formula  system  method  result
the gas-phase ligand exchange Co(acac)2 + SiCl4 → Co(acac)Cl + SiCl3OC(CH3)(CHC(CH3)(O))  acac: acetylacetonate  ωB97X-D3(BJ)  Co–Cl internuclear separation for the new bond in the first-listed product 2.14 Å; Mayer bond order between the newly bonded Co and Cl atoms in the first product 1.01; Hirshfeld atomic charge of cobalt in product 1 0.42 e; length of the new silicon–oxygen bond in the second reaction product 1.72 Å; Mayer bond order between the newly bonded Si and O atoms in the second product 1.65; Hirshfeld (stockholder) charge on the second product's Si atom 0.38 e
Pbcn-phase HfO2 supercell with substitutional doping of 6.25 Y per 100 cations and 3.12 H per 100 anions  stress-free, one quasi-random Hf30Y2O62H2 cell  r2SCAN+rVV10  mean net Bader charge of Y 2.24 e; mean net Bader charge of Hf 2.73 e; mean net Bader charge of O -1.37 e; mean net Bader charge of H -0.67 e